With r2SCAN meta-GGA, we obtain for FeRuPt (I4mm) (remark: not the ground state; doubtful) a calculated energy gap of 0.00 eV.